First-principles data

We ran RPBE on a (001) surface slab of wolfram (about 8 Å thick, with Mo for the outermost W) and found that its work function is 4.08 eV.
We ran PBE+D3(BJ) on substitutional P on the S site (site 1 of 3) in S3SeTaW (No. 156) (8.33% P) and found that its near-Fermi-level density of states (DOS, window half-width ≈ 0.4 eV) is 0.366 states/eV per atom.
When Hf2S5TeZr (No. 8) is calculated with PBE+D3(BJ), the atomic volume is 23.2 A^3/atom.
When substitutional Br on the Se site (site 1 of 2) in ordered K0.5Na0.5LiSe (No. 99) (1 in 8) is calculated with PW91 (remark: doubtful), the total spin moment ms of the cell is 0.101 Bohr magnetons and the largest on-site spin moment is 0.020 Bohr magnetons.
When CGeSi2(100) surface (No. 31) (6.6 Å film) is calculated with PBE+D3(BJ), the ionization energy is 4.83 eV.
We ran DFT-r2SCAN on the (10-11) surface of PtCu4 (R-3m) (4.5 Å film) and found that its work function is 4.71 eV.
When C3TiZr2(001) surface (No. 71) (14.6 Å film) is calculated with DFT-PBE, the work function is 3.21 eV.
We ran optB88-vdW on substitutional Si on the Al site (4-fold site) in Al3C3Sc (No. 194) (1 in 18) (remark: doubtful: it includes the strain energy of another functional's geometry) and found that its substitution energy is 0.83 eV.
We ran DFT-HSE06 on AlAs2Ga2Sb (No. 156) and found that its calculated E_gap is 0.69 eV.
We ran PBE+D3(BJ) on Se4SnV (No. 10) and found that its mean interlayer d-spacing is 5.681 Å.
When ordered Cd0.2Zn0.8S0.8Se0.2 (No. 160) is calculated with DFT-PBE (remark: without LO-TO splitting), the top zone-centre optical mode is 319 1/cm.
When substitutional Sb on the Te site (site 5 of 5) in CdHg6Se2Te5 (No. 160) (6.67% Sb) is calculated with PBE+D3(BJ) (remark: doubtful: the moment doesn't fit the electron count, so bands are partly filled on this k-mesh), the total spin moment ms of the cell is 0.701 Bohr magnetons and the largest on-site spin moment is 0.044 Bohr magnetons.